Calculated properties

Calculations on an m-Hf0.5Zr0.5O2 (111) slab in vacuum (P21/c, 6 cation layers) (Hf and Zr in alternate planes, bare, doped with 2 N for O and 1 O vacancy per 49 Å² cell, dopants in the outermost cation layer) with r²SCAN+rVV10 (remark: not checked against measurements; the k-mesh can miss a band edge) yield an ionisation energy (face near the dopants) of 6.07 eV, an ionisation energy (far face) of 6.86 eV, an electron affinity (face near the dopants) of 2.34 eV, an electron affinity (far face) of 3.13 eV and a theoretical band gap (counting any surface states) of 3.73 eV.
Calculations on an isolated slab with 5 metal-atom layers built from bulk ferroelectric Pca21 ZrO2 in the (111) orientation (polar direction c, 3 O → 2 N exchanges at a density of 1 per 46 Å² on each side) with one-shot HSE06 on r²SCAN+rVV10 orbitals and geometries (remark: not checked against measurements; the k-mesh can miss a band edge) yield an ionisation energy (polarization's positive face) of 5.55 eV, an electron affinity (polarization's positive face) of 1.65 eV, an electron affinity (polarization's negative face) of 2.71 eV and a theoretical band gap (counting any surface states) of 3.90 eV.
With one-shot HSE06 on r²SCAN+rVV10 orbitals and geometries, we obtain for a free-standing (101) slab of tetragonal (P42/nmc) HfO2 with 5 cation layers (planes indexed in a 3.6 Å × 3.6 Å × 5.2 Å cell, peroxide-type O adatom coverage of 4 per 45 Å² cell on each face) (remark: this method missed its lab check; it may have no barrier to the lower form; only metastable; the k-mesh can miss a band edge) an ionisation energy (from the bulk band edge, mean of both faces) of 8.92 eV.